C6H8ClCuN2 (C2/c) | hybrid DFT (HSE06) | calculated minimum vertical gap between the valence and conduction bands 2.56 eV | calculated energy gap including spin-orbit interaction 2.55 eV
Ag2PbInF8 (P-1) | DFT (r2SCAN) | mean Bader effective charge QB of Ag 1.07 e | mean Bader effective charge QB of Pb 1.64 e | mean Bader effective charge QB of In 2.19 e | mean Bader effective charge QB of F -0.75 e